Compound, Symmetry, Case, Theory, Remark, Result
Hf(NH₂)Br₄* → HfBr₄* + NH₂* on Hf/N-terminated HfN(100), -, -, r2SCAN+rVV10//rev-vdW-DF2, this method puts whole depositions too far uphill, ΔEr (each adsorbed species calculated separately) 0.07 eV
"wz-Al₀.₇₅Sc₀.₂₅N:Mg,Si with 8.33% Mg and 8.33% Si as percentages of all cation sites", -, "stress-free, one quasi-random Al28Sc12Si4Mg4N48 cell, lowest unconstrained path found for polarization reversal in 48 formula units", r2SCAN+rVV10, not checked against measurements, barrier height for polarization switching 68.2 meV per formula unit
Os, #194, "self-supporting film (orientation (0001), thickness 0.65 nm), 3 atomic layers, with 7.7 Cl atoms/nm² adsorbed in an ordered layer on the top face, 300 K, current along [11-20], by projection on atomic spheres", DFT-r2SCAN, the adsorbed atoms are so close that they probably repel and overlap, ballistic conductance fraction on the Cl adatoms 4.3 %; layer-resolved ballistic conductance fraction (layer 1 from the top) 36.1 %; layer-resolved ballistic conductance fraction (layer 2 from the top) 17.3 %; layer-resolved ballistic conductance fraction (layer 3 from the top) 42.3 %
pristine (001) facet of anatase TiO₂, -, "etch step CH2F2(g) → CH2 (on 2 O) + 2 F (each on 1 Ti), with the surface's Ti-O and Ti-O parted (CH2F2 breaking its C-F bond), 1.28 nm² cell", transition-state theory on HSE06-D3(BJ)//r2SCAN+rVV10, "not checked against measurements; the surface is metastable, as it has a lower form", "log10 of the gas-surface reaction rate per open site in s⁻¹ at 1 Torr and 25 °C, gas phase as the initial state -1.6; log10 of the gas-surface reaction rate per open site in s⁻¹ at 1 Torr and 250 °C, gas phase as the initial state -0.6; log10 of the gas-surface reaction rate per open site in s⁻¹ at 1 Torr and 600 °C, gas phase as the initial state 0.2; log10 of the first-order rate constant in s⁻¹ for reaction of the adsorbed reactant at 25 °C 1.7; log10 of the first-order rate constant in s⁻¹ for reaction of the adsorbed reactant at 250 °C 6.3; log10 of the first-order rate constant in s⁻¹ for reaction of the adsorbed reactant at 600 °C 8.8"
amorphous In-Zn-O with In:Zn = 2:1, -, "In atom (with a share of the trapped electrons; neighbours O at 2.07, 2.16, 2.26, 2.37 and 2.39 Å; nearest metal In at 2.94 Å; 6.71 Å from the defect) at an O vacancy holding one H (charge -1; as H on metal; the missing O was bonded to 3 In and 1 Zn; nearest metals In at 1.8 Å, In at 2.3 Å, Zn at 2.7 Å, In at 3.7 Å and In at 3.8 Å)", r2SCAN ΔSCF, "not checked against measurements; a learned potential made the glass; it may ionize in a larger cell; metals trap two of the electrons, and in HSE06 such forms are almost never as stable as charge +1; without the cell's charged background, about 0.2 eV higher per unit of positive charge", In 3d XPS binding energy shift vs. the mean over In atoms in the defect-free film -0.43 eV
Rh_Si defect 1.6 Å beneath the Ni/Si-terminated (010) surface of NiSi, -, axes b < a < c, r2SCAN+rVV10 on rescaled rev-vdW-DF2 geometries, the same calculation in rev-vdW-DF2 missed its lab check on pure metals; a host atom moved far off its site, E_f(Rh_Si) with respect to solid Rh and Si 0.63 eV; energy change on moving the impurity to this site from an equivalent site 5.0 Å below the surface -1.39 eV
near-interface Al dangling bond back-bonded to three N for Si₃N₄ on polar Al₀.₂₅Ga₀.₇₅N faces, -, "0.7 Å into the Al0.25Ga0.75N from interface 1, the metal face, (0001), of Al0.25Ga0.75N against Si3N4, total charge 0, reaction: Al-H + HF → Al-F + H2", DFT-r2SCAN, one path at one site in one model; not checked against measurements, total-energy change from separated reactants to separated products -1.96 eV
α-cristobalite SiO₂(101) with 4.9 single Si-OH groups per nm², -, "reaction O-MoCl4* + H2S → O-MoCl3(SH)* + HCl (co-reactant's ligand exchange; following O-H* + MoCl5 → O-MoCl4* + HCl; the grafted Mo is bonded to one O of the surface), 1.63 nm² cell", HSE06-D3(BJ)//r2SCAN+rVV10 with a CCSD(T) cluster correction, r2SCAN+rVV10 missed its lab check on barriers, "E_act, greatest rise from an energy minimum to a first-order saddle point 0.76 eV; transition-state energy relative to the separated reactants 0.06 eV; reverse barrier (largest rise from a minimum to a saddle) 0.54 eV"
zinc-blende SiGe, F-43m, "Y on Si's site, an ordered alloy, charge 0, spin 1/2, about Cs symmetry, nucleus: Y with 4 Ge at 2.73 to 2.82 Å and 1 Si at 3.33 Å, part of the defect, 2.82 Å from the atom with the most spin", PBEsol on HSE06 geometries, "sensitive to the k-mesh; rough, as it's sensitive to the k-mesh; the isotropic part lacks core polarization", ⁸⁹Y isotropic hyperfine coupling constant -2.47 MHz; anisotropic ⁸⁹Y hyperfine parameter b (A∥ = a + 2b) -2.45 MHz
GaAlSb2, P-4m2, "Pb on Ga's site, an ordered alloy", r2SCAN+rVV10, -, "Q_Bader(Pb), q = +1 0.26 e; Q_Bader(Pb), q = 0 0.30 e"
amorphous In-Zn-O with In:Zn = 1:5, -, "In atom (bonded to 5 O; 3.07 Å from the defect) at interstitial H (charge -1; as H on metal; nearest metals Zn at 1.6 Å, Zn at 1.7 Å, Zn at 2.4 Å, Zn at 2.5 Å and In at 3.1 Å)", DFT-r2SCAN, "such values missed their lab check, which had only other elements; a learned potential made the glass; usually not the lowest form at this charge; the sign means little, as η is near 1", ¹¹⁵In quadrupolar coupling constant C_Q -109 MHz; quadrupole asymmetry parameter η 0.93
ZnF₂(110) carrying one additional ZnF₂ formula unit, -, "ligand transfer F* + AlCl(CH3)2 → CH3* + AlFCl(CH3), which hands CH3 to the added Zn atom (originally bonded to 5 F), 1.65 nm² cell", rev-vdW-DF2//r2SCAN+rVV10, not checked against measurements; a surface atom is also pulled from its site, reaction energy from the most strongly bound state found to the separated products 2.26 eV
RhCl₃* + Si* → RhCl₂* + SiCl* over Rh(111) at an Si precoverage of 9.9 per nm², -, 1.01 nm² cell, optB88-vdW//rev-vdW-DF2, the same calculation in rev-vdW-DF2 missed its lab check on clean surfaces' barriers; a bond is so stretched that an adsorbate may be little more than its pieces; it may split as it lands, reaction barrier referenced to the separately adsorbed reactants 0.56 eV
amorphous In-Ga oxide (In:Ga = 1:5), -, "O atom (bonded to 1 In and 2 Ga at 1.82 to 2.23 Å), defect-free, quenched sample 3", DFT-r2SCAN, such values missed their lab check; a learned potential made the glass, ¹⁷O NMR quadrupolar coupling parameter C_Q -3.63 MHz; quadrupole asymmetry parameter η 0.68
substitutional W on an Ga site with added H near the amorphous Al₂O₃/amorphous InGaZnO₄ interface, -, 2.6 Å into the amorphous InGaZnO4 from interface 2, DFT-r2SCAN, one site in one model; shallow levels aren't counted; includes a wider rearrangement of the stack; its depth differs with its charge, Fermi-level-independent charge state in the band gap of amorphous InGaZnO₄ 4 e
TiSi₂, #70, "Bi diffusion by exchange with a vacancy, on Si's site, paired with a vacancy of Si, axes a < b < c", RPBE on r2SCAN geometries, the same calculation in r2SCAN missed its lab check, activation energy of diffusion at a fixed vacancy concentration 0.42 eV
wurtzite ZnO, P63mc, "Al on Zn's site next to Li on Zn's site, charge 0, Cs symmetry, atom: the defect's Li, with 4 O as neighbours", DFT-r2SCAN, -, on-site force constant along the stiffest axis (all other atoms fixed) 5.51 eV/Å²; middle eigenvalue of the on-site force-constant matrix with all other atoms held fixed 5.27 eV/Å²; lowest eigenvalue of the single-atom Hessian (all other atoms frozen) 3.64 eV/Å²
near-interface Si_C defect in SiO₂/4H-SiC(11̄00), -, "1.9 Å into the 4H-SiC from interface 1, at a site bonded to 4 Si", DFT-HSE06, one site in one model, "net spin moment of the cell at charge 0 0.00 μ_B; nearest-neighbour distance of the Si atom (Si–Si), q = 0 2.164 Å; Q(Si) from IAO analysis, charge state 0 -0.34 e"
bare AlN(101̄0), -, "band of the C-H stretch of CH3 bonded to N (the 6th highest in wavenumber of 6 such; one mode per cell) at the reacting site after the step Hf(NMe2)4 → Hf(NMe2)3* + NMe2*, 0.9 nm² cell", HSE06-D3(BJ), the product may have lower forms, average length of the stretching bonds 1.131 Å
atomic H adsorbed on Mo(110) precovered with 3.6 PF3 per nm², -, 1.12 nm² cell, optB88-vdW//rev-vdW-DF2, the same calculation in rev-vdW-DF2 missed its lab check on clean surfaces, reaction energy of formation from gaseous H₂ -0.64 eV; adsorption energy penalty vs. the clean surface (positive = weaker binding) 0.03 eV
amorphous Ga-Zn-O with Ga:Zn = 1:5, -, "O atom (bonded to 4 Zn; 2.71 Å from the defect) at interstitial H (charge -1; as H on metal; nearest metals Zn at 1.6 Å, Zn at 1.6 Å, Zn at 2.8 Å, Zn at 2.9 Å and Zn at 3.2 Å)", LAK on r2SCAN geometries, "such values missed their lab check; a learned potential made the glass; usually not the lowest form at this charge; includes a lasting rearrangement of the glass; the sign means little, as η is near 1", ¹⁷O NMR quadrupolar coupling parameter C_Q -1.56 MHz
Cu(acac)2 adsorbed on Al-terminated θ-CuAl2(001) precovered with 21.9 Cu per nm², -, "1.83 nm² cell, acac: acetylacetonate", rev-vdW-DF2, this method missed its lab check on clean surfaces; the surface itself rearranges; the layer rearranges into a lower form than its reference; an adsorbed state may be short-lived; it may split as it lands; the layer is metastable; the clean surface was searched harder than the layer, adsorption energy penalty vs. the clean surface (positive = weaker binding) 1.16 eV
reaction Si2H6* → 2 SiH3* on Ni-terminated δ-Ni2Si(100) (axes b < a < c) precovered with 2.9 PF3 per nm², -, 1.05 nm² cell, harmonic transition-state theory on r2SCAN+rVV10//rev-vdW-DF2, "the same calculation in rev-vdW-DF2 missed its lab check on clean surfaces' barriers; the layer rearranges into a higher form than its reference, and a lower one may exist; the barrier may be too high, as the path starts above the reactants' lowest state; the saddle has no imaginary mode on a rigid slab; the barrier may be too low, as DFT didn't follow the whole path; an earlier saddle may be higher", "log10 of the reverse rate coefficient in s⁻¹ per surface site at 300 °C, for unit coverages of the reacting species -0.7"
"NH2 adsorbed on Ge(111), with one H on each top Ge atom", -, "coverage 0.80 per nm², reacted: NH3 (with H from the surface, unbound)", rev-vdW-DF2//r2SCAN+rVV10, not checked against measurements; other products may be lower, "reactive chemisorption energy, gas-phase reference (negative = exothermic) -2.09 eV"
single B atom inserted into amorphous Ti₆₀Ni₄₀, -, "in one cell, at the most stable site, with nearby atoms Ni 1.97, Ni 2.08, Ni 2.13, Ti 2.25, Ti 2.30, Ti 2.31, Ti 2.36, Ti 2.43 Å away, without zero-point energy", PBEsol on rescaled r2SCAN geometries, not checked against measurements; a learned potential made the glass, lowest-energy-site solution energy per atom vs. α-rhombohedral B -1.12 eV
hydrolysis of the Si–O bond of Si(CH₃)(OH)₂-OSiH₃ (a low-k organosilicate cluster model) in aqueous solution, -, "1 further explicit water, in pure water, direct path with no adduct", ωB97M-V/SMD//B3LYP-D4, this method missed its lab check, Gibbs energy of activation at 25 °C taken as the largest increase from the reactants or any preceding minimum 128.6 kJ/mol; log10 of the Eyring rate constant per bond (s⁻¹) in pure water at 25 °C -9.7
O diffusion along the Σ13 (510)[001] symmetric tilt grain boundary in fcc Cu, -, -, DFT-r2SCAN, this method missed its lab check, "relative energy of substitutional O, referenced to the most stable O state there 0.23 eV; excess energy of O on an interstitial site over the most favorable O configuration there 0.00 eV"
hydrogenated amorphous silicon carbon nitride (SiCN:H) with 21 at.% H (model composition Si₄₆N₃₂C₂₆H₂₈), -, "reaction Si-H + HBr → Si-Br + H2 of one molecule with one Si-H bond, at the bond with the lowest transition state found", r2SCAN+rVV10, "barely checked against measurements; the glass is a bond-switching model; this glass's gap and easiest reactions may be those of defects; probably about 0.2 eV too low, to judge by coupled cluster on molecules; the molecule may have easier ways to react", E_act with respect to the molecule's most favorable state next to the bond 0.56 eV
InGaZnO4, P2/m, "Li on Zn's site next to Li on Zn's site, Ga and Zn ordered in rows, charge -1, spin 1/2, about Cs symmetry, nucleus: Ga with 4 O at 1.84 to 1.86 Å, 2.64 Å from the atom with the most spin", DD-PBE0 on HSE06 geometries, the isotropic part lacks core polarization, isotropic hyperfine parameter a(⁶⁹Ga) -37.1 MHz; axial hyperfine coupling constant b of ⁶⁹Ga (with A∥ = a + 2b) -0.28 MHz
pre-reaction complex of the gas-phase ligand exchange RhCl₃ + SiH₃N(CH₃)₂ → Rh(N(CH₃)₂)Cl₂ + SiH₃Cl, -, singlet, r2SCAN-D4//ωB97X-D3(BJ), not checked against measurements; a ground state's spin is unsure, enthalpy relative to the separated reactants at 298 K -183.9 kJ/mol
reaction Co(tmeda)Cl2(g) + 5/2 Al(CH3)2Cl(g) → CoAl(s) + 3/2 AlCl3(g) + 9/2 C2H2(g) + 2 HCN(g) + 10 H2(g), -, tmeda: tetramethylethylenediamine, ωB97M(2) with measured sublimation enthalpies and rev-vdW-DF2's formation energy of the solid, the same calculation in ωB97M-V missed its lab check, ΔH(298 K) of reaction 14.02 eV
SiC, #216, "Be substituting for Si at the Si-core Lomer edge dislocation, Burgers vector 1/2⟨110⟩, line along ⟨110⟩, glide plane (001), core structure: 5/7 ring, one defect per 12.3 Å of line", HSE06 on r2SCAN geometries, "the same calculation in r2SCAN missed its lab check in Si; may be much too strong, as the cell's other dislocations add to the shear; the crystal between the cell's cores is strongly sheared", binding energy to the dislocation (positive = attractive) at a Fermi level 0.34 eV above the VBM 2.41 eV; binding energy to the dislocation (positive = attractive) at a Fermi level 2.18 eV above the VBM 0.86 eV